Mo(110) whose terrace holds 3.6 Br atoms per nm², etch step *MoBr2 + *Br → MoBr3(g) (the Mo is an adatom, and takes Br from the terrace), 1.12 nm² supercell
functional: RPBE//r2SCAN+rVV10
remark: not checked against measurements; other bonds change too; the open-shell product is less sure
reaction energy with the separated products as the final state: 4.30 eV
product desorption energy: 3.69 eV
desorption energy of the gaseous product from its lowest adsorbed form found: 3.80 eV

the reaction SiHF* → SiH* + F* on Rh(211)
functional: rev-vdW-DF2
remark: not checked against measurements
energy of reaction with all species adsorbed separately: 0.18 eV

CH$_3$CO* dissociation to CH$_2$CO* + H* at the (110) surface of tungsten
functional: RPBE//rev-vdW-DF2
remark: not checked against measurements
energy of reaction with all species adsorbed separately: -0.14 eV

amorphous Al$_2$O$_3$ with 7.2 OH/nm², reaction [C6H13S]* + MoCl5 → Cl* + [C6H13S]MoCl4 at a full inhibitor layer of hexanethiol (bound by HexSH + OH* → C6H13S* + H2O; 4.5 per nm²), less one molecule per cell,, surface cell area 1.11 nm²
functional: r2SCAN+rVV10
remark: not checked against measurements; in the adsorbed product the ligand only bridges to the surface; one patch of a glass that a learned potential made; the slab has a lower form
final-state energy with products adsorbed, relative to reactants at infinite separation: -1.71 eV

the reaction BHOCH(CH2N(CH3)2)(CH3)* → BOCH(CH2N(CH3)2)(CH3)* + H* on Cu(111)
functional: r2SCAN+rVV10//rev-vdW-DF2
remark: not checked against measurements
energy of reaction with all species adsorbed separately: -0.03 eV

amorphous Si$_3$N$_4$ with surface densities of 4.3 NH$_2$ and 4.3 NH per nm², reaction BuSH → SBu* + H* (by S-H scission, opening one of the surface's Si-N bonds; BuSH = butanethiol), surface cell area 1.16 nm²
functional: ωB97M-V//r2SCAN+rVV10
remark: not checked against measurements; its edge-sharing tetrahedra may be unusually reactive; one patch of a glass that a learned potential made; the slab has a lower form
final-state energy with products adsorbed, relative to reactants at infinite separation: -0.73 eV

bimolecular surface step from Al(N(CH$_3$)$_2$)2* + TiCl$_4$* to Al(N(CH$_3$)$_2$)2Cl* + TiCl$_3$* on Al$_3$Ti(110) terminated by Al atoms
functional: RPBE//rev-vdW-DF2
remark: this method puts whole depositions too far uphill
energy of reaction with all species adsorbed separately: 0.08 eV

*CCHCHCHC(C)CHC → *CCHC(C)CHCHCC + *H on CN*-precovered Ru(0001), 2.0 CN* nm⁻², supercell area of 1.02 nm²
functional: RPBE//rev-vdW-DF2
remark: not checked against measurements
energy of reaction with all species adsorbed separately: 0.53 eV

CHCH(O)CHC* dissociation to CCHCH(C)O* + H* at the (111) surface of iridium
functional: r2SCAN+rVV10//rev-vdW-DF2
remark: not checked against measurements
energy of reaction with all species adsorbed separately: -0.08 eV

reaction Ni(dmap)2* + H* → Ni(dmap)* + Hdmap* on Ni-terminated δ-Ni2Si(100) (axes b < a < c), Hdmap: 1-dimethylamino-2-propanol, dmap: 1-dimethylamino-2-propoxide
functional: rev-vdW-DF2
remark: this method puts whole depositions too far uphill
energy of reaction with all species adsorbed separately: -1.42 eV

amorphous HfO$_2$ with 6.7 OH/nm², reaction Hacac → acac* + H* (by O-H scission; Hacac = acetylacetone (enol)), surface cell area 1.19 nm²
functional: ωB97M-V//r2SCAN+rVV10
remark: not checked against measurements; one patch of a glass that a learned potential made
final-state energy with products adsorbed, relative to reactants at infinite separation: -1.33 eV

surface reaction SiIOH(ad) → OH(ad) + SiI(ad) on Si-terminated MoSi$_2$(10-11) (hexagonal phase)
functional: RPBE//rev-vdW-DF2
remark: not checked against measurements
energy of reaction with all species adsorbed separately: -0.29 eV